Computed values

Compound, Symmetry, Case, Method, Median free path of the heat carriers [nm], Median vg (heat carriers) [km/s], Median phonon scattering time for heat-carrying modes [ps]
CuCoPdO4, "Imma, #74", T = 600 K, r²SCAN+U, 38, 3.2, 10